Task: estimate the GGA-PBEsol result for SnGe3Se4 in C2/m (-1% biaxial strain in the (001) plane).
Answer: volume 22.3 Å^3/atom

Task: estimate the r²SCAN+D3(BJ)-ATM result for TaNbSe5 in P1.
Answer: volume 26.4 Å^3/atom

Q: What does GGA-PBE give for Nb2CN in P4/mmm (shear strain of +1.5% between the [110] and [001] directions)?
A: The ⟨vF⟩ is 7.741 10⁵ m/s, the strain energy per atom is 1.059 meV atom⁻¹ and the τ is 2.034 GPa.

Q: What does GGA-PBE give for Sr2Hg4CdIn in R-3m?
A: The formation energy is -0.40 eV/atom.

Q: What does GGA-PBE give for CaPbRu2O6 in Imm2?
A: The net spin moment is 0.32 μ_B/atom.

Task: estimate the GLLB-SC result for BaZrO2Cl2 in P4mm (under an applied pressure of 16 GPa).
Answer: theoretical band-gap energy 4.88 eV

Task: estimate the GGA-PBEsol result for MgHgHF3 in Cmcm.
Answer: harmonic average of the effective mass of holes over crystal directions 2.006 mₑ

Q: What does PBEsol+D3 give for CdInAlO4 in R3m (under uniaxial strain of -1% in the [11-20] direction) (remark: doubtful: the differences between the cells may be largely numerical noise or rounding)?
A: The harmonic average of the effective mass of holes over crystal directions is 2.686 mₑ.